DFT results

With r²SCAN, we obtain for trigonal Cd3Pb3S2Se4 (P3m1) a formation enthalpy of -0.59 eV atom⁻¹.
Calculations on orthorhombic intermetallic La4PtNi2Pd (Pmm2) with AM05 (remark: doubtful: it includes the strain energy of another functional's geometry) yield a formation enthalpy of -0.57 eV atom⁻¹.
Calculations on CaZrO3 (R-3c) with N12 yield a formation enthalpy of -3.24 eV atom⁻¹. Measurements on CaZrO3 (Pnma) find a formation enthalpy of -1766.9 kJ/mol (298 K).
With r²SCAN, we obtain for cubic intermetallic CoCuBi (F-43m) a formation enthalpy of 0.69 eV atom⁻¹.
With DFT-LDA, we obtain for TaMo2O8 (P-3m1) (remark: doubtful: it includes the strain energy of another functional's geometry) a formation enthalpy of -2.44 eV atom⁻¹.
Calculations on orthorhombic Cu3MnSe2S2 (Cmm2) with GGA-PBEsol yield a formation enthalpy of -0.33 eV atom⁻¹.
Calculations on trigonal Hf3SeTe5 (P3m1) with r²SCAN+D3(BJ) yield a formation enthalpy of -1.08 eV atom⁻¹.
Calculations on tetragonal Mg2ZnSe2Te (I-4m2) with SevenNet-0 (machine-learned potential) yield a formation enthalpy of -0.93 eV atom⁻¹.
Calculations on thortveitite-type scandium pyrogermanate with SevenNet-0 (machine-learned potential) yield a formation enthalpy of -2.59 eV atom⁻¹.
Calculations on monoclinic Cr3Ge5Se2Te6 (Cm) with GGA-PBEsol yield a formation enthalpy of -0.03 eV atom⁻¹.
With HSE, we obtain for orthorhombic intermetallic Rh6NiPt (Cmmm) (remark: doubtful) a formation enthalpy of -0.07 eV atom⁻¹.
With GGA-PBEsol, we obtain for cubic AuAsF6 (Fm-3m) a formation enthalpy of -1.57 eV atom⁻¹.